Simulation summary

gaseous Ti(OtBu)4 by PBE0-D3(BJ) => shortest Ti–O bond distance between the central atom and a ligand 1.784 Å, maximum Ti-O distance between the central atom and its ligands 1.801 Å, intrinsic atomic orbital partial charge on the central titanium 1.48 e, Bader charge of the central Ti atom 2.32 e